{"formula": "LiMgCd6", "sg": "No. 187", "xc": "DFT-r2SCAN", "ΔH_f [eV per atom]": -0.1}
{"formula": "Cd2SnGeAs4", "sg": "No. 82", "xc": "r2SCAN+rVV10", "normalized first moment of the occupied Ge 4s projected density of states about the VBM [eV]": -9.64, "number of 4p electrons per germanium atom in filled states": 2.4, "number of 4s electrons per arsenic atom in filled states": 1.7, "normalized first moment of the occupied As 4s projected density of states about the VBM [eV]": -10.85, "number of 4p electrons per arsenic atom in filled states": 4.0, "normalized first moment of the occupied As 4p projected density of states about the VBM [eV]": -2.70}
{"formula": "CaIn2As2", "sg": "No. 166", "xc": "r2SCAN+rVV10", "pressure derivative of the band gap [meV/GPa]": 99.7, "theoretical volumetric deformation potential of the energy gap [eV]": -5.49, "theoretical change in the smallest direct energy gap per unit volumetric strain [eV]": -5.49, "bulk modulus [GPa]": 55.1}
{"formula": "YZrAu4", "sg": "P4/mmm", "xc": "DFT-r2SCAN", "plasma energy [eV]": 3.70, "rms Fermi velocity ⟨v_F²⟩^(1/2) [×10⁵ m/s]": 5.80, "λ × ρ_0 [×10⁻¹⁶ Ω m²]": 21.4, "ħω_p,min [eV]": 2.46, "Drude plasma energy (maximum over directions) [eV]": 4.19, "ρ_0λ along the best axis [×10⁻¹⁶ Ω m²]": 16.5}
{"formula": "YTiC2", "sg": "P63/mmc", "xc": "DFT-r2SCAN", "elastic stiffness C11 [GPa]": 338, "elastic stiffness C12 [GPa]": 109, "elastic stiffness C13 [GPa]": 88.0, "elastic stiffness C33 [GPa]": 351, "elastic stiffness C44 [GPa]": 135}
{"formula": "ZrRhIr", "sg": "No. 194", "xc": "DFT-r2SCAN", "Zr 4d projected DOS at the Fermi level (states/eV per Zr atom)": 0.36, "Rh 4d projected DOS at the Fermi level (states/eV per Rh atom)": 0.54, "Ir 5d projected DOS at the Fermi level (states/eV per Ir atom)": 0.61}
{"formula": "Ti6Ir5Zn", "sg": "No. 12", "xc": "DFT-r2SCAN", "elastic stiffness C11 [GPa]": 342, "elastic stiffness C12 [GPa]": 139, "elastic stiffness C13 [GPa]": 161, "elastic stiffness C22 [GPa]": 358, "elastic stiffness C23 [GPa]": 159, "elastic stiffness C33 [GPa]": 345}
{"formula": "C8H8HoNO9", "sg": "No. 2", "xc": "r2SCAN+rVV10", "electron band mass [m_e]": 4.00}